crystal; symmetry; case; method; result
MnAg5Al; P4/mmm; -; LDA (VWN); "near-Fermi-level density of states (DOS, window half-width ≈ 0.4 eV) 0.465 states/eV per atom; largest on-site spin moment 4.101 μ_B"
AuAgC4N4; P2/c, #13; -; PBEsol; V/N 19.6 Å3/atom
Mg5ZnSe3Te3; P3m1; -; PBEsol; harmonic mean of the directional hole effective masses 0.370 m_e
ZrTaCoSi2; I-4m2, #119; -; PBEsol; bulk modulus B_0 173 GPa
MoCr5AlGa; Pmm2, #25; under biaxial strain of -2.4% in the (001) plane; r²SCAN; "longest Al bond length in the first coordination shell 2.665 Å; strain component in the direction normal to (001) 1.640 %"
Fe4CoPt3; P4/mmm, #123; in the Fe4CoNi3 lattice; HSE06; theoretical E_gap 0.00 eV
PbMnCdF6; P312, #149; -; HSE06; theoretical E_gap 3.82 eV
MgLiCuGeSTe3; P1, #1; -; r²SCAN; theoretical E_gap 0.81 eV